Calculated properties

crystal; system; method; remark; E_elec(S = 1/2) − E_elec(S = 3/2) [eV]
gaseous MoMeCl3⁻; quartet, anion of: trichloro(methyl)molybdenum; PBE0-D3(BJ)//ωB97X-D3(BJ); the doublet is spin-contaminated, so the true gap may differ much; 0.56
gaseous MoOBr; name: bromooxomolybdenum; PBE0-D3(BJ)//ωB97X-D3(BJ); the doublet is spin-contaminated, so the true gap may differ much; 0.50
gaseous Mo(CO)(N2)⁻; quartet, anion of: carbonyl(dinitrogen)molybdenum; r2SCAN-D4//ωB97X-D3(BJ); "the doublet is spin-contaminated, so the true gap may differ much; a ground state's spin is unsure"; 0.58
gaseous NiO(OH); name: hydroxooxonickel; B2GP-PLYP-D3(BJ)//ωB97X-D3(BJ); the doublet is spin-contaminated, so the true gap may differ much; 0.15
gaseous MoCpBr⁺; quartet, cation of: bromo(cyclopentadienyl)molybdenum; r2SCAN-D4//ωB97X-D3(BJ); the doublet is spin-contaminated, so the true gap may differ much; 0.55
gaseous NiO2⁻; quartet, anion of: nickel dioxide; ωB97M-V//ωB97X-D3(BJ); "the doublet is spin-contaminated, so the true gap may differ much; a ground state's spin is unsure"; -0.01
gaseous RuF2⁺; quartet, cation of: ruthenium difluoride; PBE0-D3(BJ)//ωB97X-D3(BJ); the doublet is spin-contaminated, so the true gap may differ much; 0.45
gaseous RhOI⁺; quartet, cation of: iodooxorhodium; ωB97M-V//ωB97X-D3(BJ); "the doublet is spin-contaminated, so the true gap may differ much; a ground state's spin is unsure"; 0.01
gaseous Ta(NEtMe)⁺; quartet, rearranged, cation of: (ethylmethylamido)tantalum; r2SCAN-D4//ωB97X-D3(BJ); "the doublet is spin-contaminated, so the true gap may differ much; a ground state's spin is unsure"; 0.21
gaseous Co(allyl)⁻; quartet, anion of: (allyl)cobalt; PBE0-D3(BJ)//ωB97X-D3(BJ); "the doublet is spin-contaminated, so the true gap may differ much; a ground state's spin is unsure"; 0.22
gaseous Ta(NEt2)⁺; quartet, rearranged, cation of: (diethylamido)tantalum; B2GP-PLYP-D3(BJ)//ωB97X-D3(BJ); "the doublet is spin-contaminated, so the true gap may differ much; a ground state's spin is unsure"; 0.15
gaseous RuH2Cl2⁺; quartet, rearranged, cation of: dichlorodihydridoruthenium; B2GP-PLYP-D3(BJ)//ωB97X-D3(BJ); -; 0.59
gaseous Mo(NMe2)3; name: tris(dimethylamido)molybdenum; ωB97M-V//ωB97X-D3(BJ); -; 0.44
gaseous FeF(CO)2; name: dicarbonylfluoroiron; r2SCAN-D4//ωB97X-D3(BJ); a ground state's spin is unsure; -0.15
gaseous NbFCl; name: chlorofluoroniobium; PBE0-D3(BJ)//ωB97X-D3(BJ); the doublet is spin-contaminated, so the true gap may differ much; 0.61
gaseous RuCl2(CO)⁺; quartet, cation of: carbonyldichlororuthenium; PBE0-D3(BJ)//ωB97X-D3(BJ); a ground state's spin is unsure; 0.20